crystal & space group & functional & calculated band gap [eV] \\
\hline
LaPtNi$_3$Pd & Imma, orthorhombic & hybrid DFT (HSE06) & 0.00 \\